First-principles data

[DFT-r2SCAN] Al₃As₃In₂P₂ (#44): harmonic mean of the directional hole effective masses = 0.255 m_e
[DFT-r2SCAN] AgCsMgTe₂ (#119): harmonic mean of the directional hole effective masses = 0.538 m_e
[mTASK] AlKSe₂ (#140) (remark: doubtful): harmonic mean of the directional hole effective masses = 1.339 m_e
[r²SCAN+SOC] SrPb5Se6 (C2/m): harmonic mean of the directional hole effective masses = 0.242 m_e
[HISS] S₄Sc₂Sn (#12): harmonic mean of the directional hole effective masses = 0.404 m_e
[r²SCAN+rVV10] BeCu₂GeS₃Se (#8): harmonic mean of the directional hole effective masses = 0.399 m_e, alloy formation enthalpy from the I4̄2m parent compounds BeCu₂GeS₄ and BeCu₂GeSe₄ = 4.395 meV atom⁻¹
[DFT-PBEsol] BaMgSe₄Ti (#125): harmonic mean of the directional hole effective masses = 1.110 m_e, Hill-averaged shear modulus GH = 11.17 GPa, Young's modulus (Voigt–Reuss–Hill average) = 29.39 GPa, single-crystal elastic constant C11 = 49.24 GPa, single-crystal elastic constant C12 = 12.88 GPa
[AM05] Li₃O₄Sb (#218) (remark: doubtful): harmonic mean of the directional hole effective masses = 1.642 m_e
[TASK] Cd₂Pb₄S₃Se₃ (#5): harmonic mean of the directional hole effective masses = 0.355 m_e
[DFT-PBEsol] CdK₂MgSb₂ (#115) (remark: doubtful): harmonic mean of the directional hole effective masses = 0.210 m_e
[SG4] LiNaNb2O6 (Pmm2) (remark: doubtful): harmonic mean of the directional hole effective masses = 1.781 m_e
[PBEsol+D3] Al₃BiIn₃P₅ (#8): harmonic mean of the directional hole effective masses = 0.190 m_e
[N12] WMoO6 (R3m) (remark: doubtful): harmonic mean of the directional hole effective masses = 1.844 m_e
[mBJ] Ca6Se3TeS2 (C2/m): harmonic mean of the directional hole effective masses = 0.593 m_e
[DFT-PBEsol] Ba₂O₉SrZr₃ (#156) (remark: doubtful): harmonic mean of the directional hole effective masses = 1.232 m_e
[r²SCAN+D4] Cs₂F₆FrI₃ (#12) (remark: doubtful): harmonic mean of the directional hole effective masses = 1.969 m_e